Task: estimate the HSE06 result for ordered CuGa0.5Al0.5S2 (space group I-4, tetragonal).
Answer: calculated minimum vertical gap between the valence and conduction bands 2.61 eV